First-principles data

- a single Cu adatom on Cu(100) with In in a quarter of its top layer: transition-state theory on PBEsol with r2SCAN+rVV10's prefactor (remark: not checked against measurements; the adatom is metastable, as it's lower once it enters or rearranges the surface; the added element's arrangement is assumed) rate constant k_hop(25 °C) per path, easiest direction 4000 s⁻¹, rate constant k_hop(100 °C) per path, easiest direction 280000 s⁻¹, rate constant k_hop(250 °C) per path, easiest direction 3.5e+07 s⁻¹, rate constant k_hop(400 °C) per path, easiest direction 5.2e+08 s⁻¹